DFT results

According to one-shot HSE06 on r²SCAN+rVV10 orbitals and geometries, a Pca2_1 HfO₂ (111) slab in vacuum (10 cation layers) (polarized along c, with OH⁻ and H⁺ bound to the positive and negative surfaces respectively, each at a coverage of 1 per 45 Å²) (remark: not checked against measurements; sensitive to the arrangement of H) has an ionization potential change ΔI compared with the bare slab (bulk valence band top to vacuum level, both faces averaged) of -0.64 eV.

At the r²SCAN+rVV10 level, a Pca2_1 Hf₀.₅Zr₀.₅O₂ (011) slab in vacuum (8 cation layers) (P ∥ c, alt. Hf/Zr planes, O swapped for NH on both sides, 3 per side per 37 Å²) (remark: not checked against measurements; the bare film is only metastable; it may have no barrier to the lower form; sensitive to the arrangement of H; only metastable) shows an ionization potential change ΔI compared with the bare slab (bulk valence band top to vacuum level, both faces averaged) of -0.94 eV.

According to one-shot HSE06 on r²SCAN+rVV10 orbitals and geometries, an isolated slab with 6 metal-atom layers built from bulk antipolar Pbca ZrO₂ in the (001) orientation (2 adsorbed HF per face per 53 Å² surface unit cell, indices based on a 10.1 × 5.3 × 5.1 Å unit cell) (remark: not checked against measurements; the bare film is only metastable; sensitive to the arrangement of H) has an ionization potential change ΔI compared with the bare slab (bulk valence band top to vacuum level, both faces averaged) of 0.12 eV.